First-principles data

Formula, System, Functional, Remark, Result
C substituted for Si at the coincidence interface of tetragonal MoSi2(110) and the TiN(001) surface, "areal solute density 1/1.06 nm⁻², commensurate 6:12 surface cells, θ = 1.7°, ε(TiN) = 2.7%, -3.8%", PBEsol, "the same calculation in r2SCAN missed its lab check; an idealized interface, with no sites tried inside the TiN", "solute-induced change in the work of separation per solute atom in the Rice-Wang model, solute on the TiN side after fracture (negative = embrittling) 2.10 eV"
As segregated at the Σ5 (310)[001] symmetric tilt grain boundary in fcc Cu, Γ = 1/0.81 atoms/nm², PBEsol, only its sign in r2SCAN was checked against measurements, "Rice-Wang ΔW_sep per solute, most favorable free-surface site on either side of the fracture (< 0 embrittling) -1.09 eV"
nickel segregated at the Rh(111)∥N-terminated wz-AlN(000-1) coincidence interface, "areal solute density 1/0.75 nm⁻², commensurate 4:3 surface cells, θ = 30°, ε(AlN) = -0.1%, -0.1%", PBEsol, "the same calculation in r2SCAN missed its lab check; an idealized interface, with no sites tried inside the AlN", "ΔW_sep per solute atom (Rice-Wang), solute on the Rh fracture surface, negative for embrittlement 0.28 eV"
Sn at the coincidence interface of Ru(0001) with Ti-terminated TiN(111), "one solute atom per 1.01 nm², matched at 16:13 surface cells, rotated by 13.9°, TiN strained by 0.3% and 0.3%", r²SCAN, "this method missed its lab check; an idealized interface, with no sites tried inside the TiN; the conductor would break within itself first", "ΔW_sep per solute atom (Rice-Wang), solute on the Ru fracture surface, negative for embrittlement -1.73 eV; solute-induced change in work of separation, with the solute on the Ru side after fracture -0.27 J/m^2"